1. LaBaSe<sub>2</sub>F (P4/nmm): r2SCAN direction-averaged hole mass m<sub>h</sub> (harmonic mean) 1.274 m₀
2. MgCd<sub>4</sub>S<sub>3</sub>Te<sub>2</sub> (Cm): PBEsol (remark: doubtful) direction-averaged hole mass m<sub>h</sub> (harmonic mean) 0.266 m₀
3. orthorhombic beryllium silicon nitride, +1.5% biaxial strain parallel to (001): PBEsol direction-averaged hole mass m<sub>h</sub> (harmonic mean) 0.724 m₀, total energy per atom referenced to zero strain 6.426 meV per atom, mean in-plane stress (negative in compression) 8.154 GPa
4. zinc tantalate (C2), -1.2% biaxial strain parallel to (001): r2SCAN (remark: doubtful) direction-averaged hole mass m<sub>h</sub> (harmonic mean) 2.080 m₀
5. LiRbCsSb (P2<sub>1</sub>/m): HSE06 (remark: doubtful) direction-averaged hole mass m<sub>h</sub> (harmonic mean) 1.982 m₀
6. AlInIr<sub>2</sub>Ti<sub>2</sub>Mg<sub>2</sub> (P-4m2): MVS direction-averaged hole mass m<sub>h</sub> (harmonic mean) 0.682 m₀, median optical transition energy 2.798 eV
7. wurtz-kesterite ZnAg<sub>2</sub>SiS<sub>4</sub>, at a pressure of 3 GPa: PBEsol direction-averaged hole mass m<sub>h</sub> (harmonic mean) 0.738 m₀
8. TaIrCuIn (F-43m): vdW-DF-C09 (remark: doubtful: the gap is so narrow that the bands may be inverted) direction-averaged hole mass m<sub>h</sub> (harmonic mean) 0.774 m₀